DFT results

- SrMg6In2 (P4/mmm): WC DOS within ~0.4 eV of EF 0.417 states/eV per atom